DFT (r2SCAN) run on Rh₂LaSi₂ (I4/mmm, #139) finished: net magnetization = 0.00 μB/atom
DFT (r2SCAN) run on Sn₅Au₆Pr₃ (Pmmn, #59) (remark: 4f moments left out) finished: net magnetization = 0.00 μB/atom
vdW-DF3-opt2 run on Pb3(BO3)2 (C2/m) finished: net magnetization = 0.00 μB/atom
r2SCAN+rVV10 run on Ag₃Cs₂Te₂F (C2/m, #12) finished: net magnetization = 0.00 μB/atom